First-principles data

transition-state theory with Eckart tunneling on ωB97M-V//ωB97X-D3(BJ) predicts that the gas-phase proton-transfer reaction B(CH3)2(OH) + H2O → B(CH3)(OH)2 + CH4 (remark: this method missed its lab check on rates) has a log10 of the rate constant in cm³ molecule⁻¹ s⁻¹ (100 °C, high-pressure limit) of -30.8, a log10 of the rate constant in cm³ molecule⁻¹ s⁻¹ (200 °C, high-pressure limit) of -27.2, a log10 of the rate constant in cm³ molecule⁻¹ s⁻¹ (300 °C, high-pressure limit) of -24.8 and a log10 of the rate constant in cm³ molecule⁻¹ s⁻¹ (400 °C, high-pressure limit) of -23.1.